DFT results

Calculations on V<sub>2</sub>AlC (vanadium aluminium carbide) in P6<sub>3</sub>/mmc, hexagonal (MAX phase, shear on the (10-10) plane in the [-12-10] direction, all other stress components relaxed) with PBEsol (remark: not checked against measurements) yield a γ<sub>eng</sub> at τ<sub>peak</sub> of 24.5 %.